First-principles data

* potassium rhodium sulfide KRhS2 (R-3m, no. 166): TASK computed band-gap energy 1.48 eV
* SrCa3Cu (Pm-3m): DFT-LDA V/N 34.8 A^3/atom
* tantalum oxide Ta2O5 (C2/m, no. 12): PET-OMAD-S (machine-learned potential) wavenumber of the lowest-lying optical phonon at the Brillouin zone centre (negative if imaginary) 82.33 cm⁻¹
* intermetallic Ta3Rh5 (Cmmm, no. 65), (001) plane strained biaxially by -1.6%: HSE06 hybrid DFT V/N 14.9 A^3/atom
* magnesium zinc sulfide Mg3Zn4S7 (R3m, no. 160): PET-OMat-S (machine-learned potential) c44 20.25 GPa, isotropic Poisson ratio (VRH) 0.319, longitudinal wave speed c_L in a polycrystal 5.580 km s⁻¹, transverse acoustic velocity v_T in polycrystalline form 2.876 km s⁻¹, Debye characteristic temperature from elastic data 345.4 K
* Cu2TlKBr2Cl2 (C2, no. 5): DFT (PBEsol) ε_s 10.2
* orthorhombic CuGeO3 (Pmma, no. 51), (001) plane strained biaxially by +0.5%: MGGAC (remark: not the ground state) maximum local spin moment 0.736 μ_B
* silver mercury indium sulfide AgHg2InS4 (I-42m, no. 121), uniaxially strained by +3% along [001], zero transverse strain: HSE06 hybrid DFT computed band-gap energy 0.89 eV
* sodium lead tin chloride Na2PbSnCl6 (R3, no. 146), [0001] axis strained uniaxially by -2%: DFT (PBEsol) ε_s 18.6
* intermetallic Y2Ag2Ga (Cmmm, no. 65): DFT (PBEsol) heat of formation -0.41 eV atom⁻¹
* niobium tungsten tantalum carbide Nb2WTaC4 (Cm, no. 8): r2SCAN meta-GGA heat of formation -0.25 eV atom⁻¹
* Ag2PbSnCl6 (R3): AK13 (remark: doubtful) orientationally averaged electronic relative permittivity ε_r,∞ 3.456, directionally averaged long-wavelength refractive index 1.859, double refraction (n_e − n_o) -0.044
* CaPtO3 (Cmcm): r2SCAN meta-GGA G_Hill 80.14 GPa, VRH-averaged elastic modulus E 207.8 GPa, isotropic Poisson ratio (VRH) 0.296, longitudinal wave speed c_L in a polycrystal 5.823 km s⁻¹, transverse acoustic velocity v_T in polycrystalline form 3.132 km s⁻¹
* ordered Mg0.25Cd0.75Se (Pmm2, no. 25): r2SCAN meta-GGA V/N 28.2 A^3/atom
* In3Al2As5 (R3m), at 3 GPa: HSE06 hybrid DFT (remark: without LO-TO splitting) ω_max(Γ) 385 cm⁻¹
* zinc scandium sulfide Zn3ScS4 (Cmmm, no. 65), in the unit cell of Mg3ScS4: DFT (PBEsol) DOS within ~0.2 eV of E_F 0.371 states/eV per atom
* Li2Tl2STeSe2 (P1): DFT (PBEsol) longitudinal wave speed c_L in a polycrystal 2.845 km s⁻¹, transverse acoustic velocity v_T in polycrystalline form 1.449 km s⁻¹, Debye characteristic temperature from elastic data 160.7 K
* V5Zn (Cmmm): LDA+SOC DOS within ~0.4 eV of E_F 1.152 states/eV per atom
* NaLiBF5 (C2/c): PET-MAD-S 1.6 (machine-learned potential) bulk elastic modulus 34 GPa
* MgCsN3O6 (R3, no. 146): DFT (PBEsol) computed E_g^dir 2.719 eV
* intermetallic CuZn2Al (I-4m2, no. 119): r2SCAN meta-GGA ρ(300 K) 6.0 μΩ cm
* nickel aluminum germanide NiAlGe (F-43m, no. 216), at p = 4 GPa: HSE06 hybrid DFT V/N 14.1 A^3/atom
* ZnN6 (P21/c), +2% biaxial strain in the (001) plane: rVV10 V/N 14.2 A^3/atom
* tin lead silicide Sn2Pb3Si3 (Amm2, no. 38): HISS V/N 30.1 A^3/atom
* AlKSiO4 (I-4, no. 82): r2SCAN meta-GGA average electron effective mass 0.51 m0
* ordered Hg0.2Zn0.8Te (I-4m2, no. 119), at p = 6 GPa: HSE06 hybrid DFT (remark: without LO-TO splitting) ω_max(Γ) 220 cm⁻¹
* intermetallic TiPd7 (Fm-3m, no. 225): HISS V/N 14.8 A^3/atom
* hafnium tin sulfide HfSn2S6 (R-3, no. 148), at p = 1.5 GPa: r2SCAN+D3(BJ) (remark: without LO-TO splitting) ω_max(Γ) 338 cm⁻¹
* Mg5CdPt4Au2 (I4/mmm), at 15 GPa: r2SCAN meta-GGA (remark: doubtful) DOS within ~0.4 eV of E_F 0.214 states/eV per atom
* SnGeSeTe (P21/m, no. 11): DFT-LDA computed band-gap energy 0.43 eV
* intermetallic TaAuPtNi (I-4m2, no. 119): DFT (PBEsol) ρ(300 K) 44.5 μΩ cm
* calcium manganese fluoride CaMnF6 (R-3, no. 148), [0001] axis strained uniaxially by -1.5%: HSE06 hybrid DFT average lateral strain 0.724 %